Calculated properties

pair of neutral N and Cu atoms in vacuum, best candidate found for the electronic ground state / scalar-relativistic r²SCAN / energy of the next electron configuration found above the lowest (1 Å apart): 0.16 eV / energy of the next electron configuration found above the lowest (1.1 Å apart): 0.45 eV / energy of the next electron configuration found above the lowest (1.2 Å apart): 0.74 eV
pair of neutral Ga and Hf atoms in vacuum, best candidate found for the electronic ground state / scalar-relativistic r²SCAN / energy of the next electron configuration found above the lowest (0.6 Å apart): 0.65 eV / energy of the next electron configuration found above the lowest (0.7 Å apart): 0.52 eV / energy of the next electron configuration found above the lowest (0.8 Å apart): 0.42 eV / energy of the next electron configuration found above the lowest (0.9 Å apart): 0.31 eV / energy of the next electron configuration found above the lowest (1 Å apart): 0.20 eV / energy of the next electron configuration found above the lowest (1.1 Å apart): 0.43 eV